First-principles data

Crystal, System, Method, Remark, Quadrupole coupling eQVzz/h of ¹⁴N [MHz], Net spin on the atom (in its Voronoi cell) [electrons]
beta-silicon nitride, "V(N)-Ti(Si), charge -3, spin 1, on the N site with 3 Si at a mean 1.74 Å, about Cs symmetry, nucleus: N with 3 Si at 1.71 to 1.83 Å, 3.76 Å from the atom with the most spin, mean of 2 alike", r2SCAN on HSE06 geometries, the ground state is unsure, -2.22, 0.021